Calculated properties

a free-standing (110)-oriented film of polar orthorhombic HfO2 (Pmn21, 5 cation layers thick) (hkl in the 3.4 × 5.1 × 3.8 Å cell setting, NH-for-O substitution at 2 per 47 Å² on each face) was studied in LDA on r²SCAN+rVV10 geometries (remark: not checked against measurements), where its surface energy γ (mean of both faces, relative to the crystal and free NH3 and H2O at 0 K) equals 2.23 J m⁻², its energy measured from bulk monoclinic (P21/c) and reservoirs of free NH3 and H2O at 0 K equals 751.6 meV per cation, its ΔE_bulk of the parent phase relative to the m-phase (P21/c) equals 101.0 meV per cation and its reaction energy relative to the bare film per O replaced by NH, with NH3 consumed and H2O released (negative if favorable) equals 0.954 eV.

an isolated slab with 12 metal-atom layers built from bulk ferroelectric Pca21 ZrO2 in the (001) orientation (polar axis: c, supercell: 1×2, negative-to-positive face transfer: 1 O²⁻ per 53 Å²) was studied in LDA on r²SCAN+rVV10 geometries (remark: not checked against measurements), where its surface energy γ (mean of both faces) equals 2.06 J m⁻², its relative energy with the bulk monoclinic (P21/c) phase set to zero equals 325.7 meV per cation, its ΔE_bulk of the parent phase relative to the m-phase (P21/c) equals 40.1 meV per cation and its E_vac at the face with positive polarisation charge referenced to E_vac at the face with negative polarisation charge equals -0.29 eV.